Computed values

gas-phase ligand exchange between WH3(O)Cl and BH3 to form WH4(O) and BH2Cl
functional: collision-limit rate theory on ωB97M-V//ωB97X-D3(BJ)
remark: not checked against measurements; no saddle was found, and the real rate may be far lower; the pair may be trapped as a complex
upper bound on log10 k_HPL at 100 °C (k in cm³/molecule/s): -21.5
upper bound on log10 k_HPL at 200 °C (k in cm³/molecule/s): -18.8
upper bound on log10 k_HPL at 300 °C (k in cm³/molecule/s): -16.9
upper bound on log10 k_HPL at 400 °C (k in cm³/molecule/s): -15.7

the gas-phase ligand exchange ScHBr2 + AlH3 → ScH2Br + AlH2Br
functional: collision-limit rate theory on CCSD(T)//ωB97X-D3(BJ)
remark: not checked against measurements; no saddle was found, and the real rate may be far lower; the pair may be trapped as a complex
upper bound on log10 k_HPL at 100 °C (k in cm³/molecule/s): -18.8
upper bound on log10 k_HPL at 200 °C (k in cm³/molecule/s): -16.6
upper bound on log10 k_HPL at 300 °C (k in cm³/molecule/s): -15.1
upper bound on log10 k_HPL at 400 °C (k in cm³/molecule/s): -14.1

gas-phase formation of Al(CH3S)(CH3)2 and HCl from Al(CH3)2Cl and CH3SH by protonolysis
functional: collision-limit rate theory on ωB97M-V//ωB97X-D3(BJ)
remark: this method missed its lab check on rates; no saddle was found, and the real rate may be far lower
upper bound on log10 k_HPL at 100 °C (k in cm³/molecule/s): -19.1
upper bound on log10 k_HPL at 200 °C (k in cm³/molecule/s): -17.2
upper bound on log10 k_HPL at 300 °C (k in cm³/molecule/s): -16.0
upper bound on log10 k_HPL at 400 °C (k in cm³/molecule/s): -15.2

gas-phase ligand exchange between IrCl3 and AlI3 to form IrCl2I and AlClI2
functional: collision theory for hard spheres 5 Å across
remark: not checked against measurements; no saddle was found, and the real rate may be far lower; the pair may be trapped as a complex
upper bound on log10 k_HPL at 100 °C (k in cm³/molecule/s): -9.8
upper bound on log10 k_HPL at 200 °C (k in cm³/molecule/s): -9.7
upper bound on log10 k_HPL at 300 °C (k in cm³/molecule/s): -9.7
upper bound on log10 k_HPL at 400 °C (k in cm³/molecule/s): -9.6